| Formula | Space group | Case | Method | Remark | Result | experiment |
|---|---|---|---|---|---|---|
| ordered K0.5Na0.5SnCl3 | R3 | neutral Na antisite on the Sn site (3-fold site), cell size N_atoms = 30 | DFT (PBEsol) | doubtful: the moment doesn't fit the electron count, so bands are partly filled on this k-mesh | total spin moment ms of the cell 0.556 Bohr magnetons; largest local magnetic moment (spin contribution) 0.124 Bohr magnetons | - |
| tetragonal YC2 | I4/mmm | Ge substituting for C, 1 in 16 | OFR2 | doubtful: it includes the strain energy of another functional's geometry | substitution energy 1.93 eV | - |
| MgV2HfO6 | R3 | neutral Mg vacancy defect, 40-atom cell, chemical potentials of the pure elements | r2SCAN+D3(BJ)-ATM | - | formation enthalpy 4.20 eV | - |
| Zn6TeS5 | P31m | - | DFT (PBEsol) | - | electron effective mass m* 0.16 m_0 | - |
| HfSn4Se10 | C2/m | As substituting for Se (site 4 of 5), 1 in 20 | rVV10 | doubtful: it relaxed to a cell whose proportions differ from the given one's by over 8% | DOS within ~0.4 eV of EF 0.380 states/eV per atom | - |
| TiSn3S8 | P3m1 | neutral S vacancy defect (site 1 of 8), cell size N_atoms = 48 | r2SCAN+rVV10 | doubtful: the run may have ended in a false, metastable or unconverged electronic or spin state | calculated largest Eg near the Fermi energy 0.575 eV; calculated E_LUMO − E_HOMO 0.000 eV | - |
| ZnSe (zinc(II) selenide) | R3m | (11-20)-oriented surface, film 4.0 angstroms in thickness | MACE-MPA-0+D3(BJ) (machine-learned potential) | - | specific surface energy 0.46 J m-2 | ZnSe (F-43m): surface energy 0.6 J/m² ((110) face, fracture energy, fracture experiments) |
| MoCuAl4 | I4/mmm | neutral Cu vacancy, 24-atom cell | r2SCAN meta-GGA | - | DOS within ~0.4 eV of EF 0.163 states/eV per atom | - |
| Hf2PdCu2 | P4/mbm | substitutional Ni on the Pd site, 1 out of 6 | r2SCAN meta-GGA | - | lattice parameter a 6.839 Å; lattice parameter c 3.449 Å; average distance from the dopant site to its 4 nearest neighbors 2.691 Å; relative change in mean atomic volume -0.580 % | - |
| Ta2Fe3Co | R-3m | neutral Co antisite on the Fe site, 24-atom cell, chemical potentials of the pure elements | r2SCAN meta-GGA | - | formation enthalpy -0.06 eV | - |
| Pt8Te | I4/mmm | - | r2SCAN meta-GGA | - | calculated bandgap 0.00 eV | - |
| (110) Gd2AgZn surface | P4/mmm | film 10.1 angstroms in thickness | HISS | doubtful: it includes the strain energy of another functional's geometry | specific surface energy 1.04 J m-2 | - |
| Cr4AuGaC2 | P-6m2 | - | r2SCAN meta-GGA | - | DOS within ~0.2 eV of EF 0.963 states/eV per atom; arithmetic mean of the Voigt and Reuss shear moduli 92.44 GPa; aggregate Young's modulus Y (VRH) 241.6 GPa; second-order elastic constant C11 350.7 GPa; second-order elastic constant C12 120.8 GPa; second-order elastic constant C13 147.4 GPa | - |
| (100) TaFePt2 surface | I4/mmm | film 5.7 angstroms in thickness | HSE06 hybrid DFT | - | DOS within ~0.2 eV of EF 0.474 states/eV per atom; spin polarization ratio near the Fermi energy 1.25 %; largest local magnetic moment (spin contribution) 3.551 Bohr magnetons | - |
| Fe11Co5 | P4/mmm | neutral Fe vacancy defect (site 1 of 4), cell size N_atoms = 32 | DFT (PBEsol) | - | DOS within ~0.4 eV of EF 0.671 states/eV per atom; spin polarization ratio near the Fermi energy -14.15 %; total spin moment ms of the cell 70.72 Bohr magnetons; largest local magnetic moment (spin contribution) 2.736 Bohr magnetons | - |
| (0001) Zr2CuZn6 surface | P-3m1 | film 11.0 angstroms in thickness | r2SCAN meta-GGA | - | specific surface energy 1.33 J m-2 | - |
| Cs4CrS4 | I-42m | - | DFT (PBEsol) | - | ΔEf -1.02 eV/atom | - |
| (100) La2NiGaSi2 surface | Imm2 | film 8.3 angstroms in thickness | r2SCAN meta-GGA | - | specific surface energy 1.32 J m-2 | - |
| (001) Ta5Ru6Pt surface | Immm | film 6.3 angstroms in thickness | DFT (PBEsol) | - | DOS within ~0.2 eV of EF 0.871 states/eV per atom | - |
| YAu2Ga2 | I4/mmm | Zn substituting for Ga, 1 in 10 | mBEEF | - | DOS within ~0.4 eV of EF 0.445 states/eV per atom | - |
| Ni2AuZn | - | film, in (100) orientation,, thickness ≈ 8 Å, indices referred to the ordered cell, Ag substituted for the outermost Au | r2SCAN meta-GGA | doubtful: the cells may be in different spin or electronic states, so their differences needn't come from the stated change | DOS within ~0.2 eV of EF 0.688 states/eV per atom | - |
| (100) Ba3AuAg3 surface | C2/m | film 11.2 angstroms in thickness | rMS-RPBEl | - | DOS within ~0.2 eV of EF 0.606 states/eV per atom | - |
| (100) CsAuClF2 surface | C2/m | film 9.4 angstroms in thickness | PBEsol+D3(BJ) | - | calculated bandgap 0.98 eV | - |
| IrAu2Zn5 | C2/m | neutral Zn vacancy defect (next to 4 Ir and 8 Zn), cell size N_atoms = 32 | HSE06 hybrid DFT | - | DOS within ~0.4 eV of EF 0.221 states/eV per atom | - |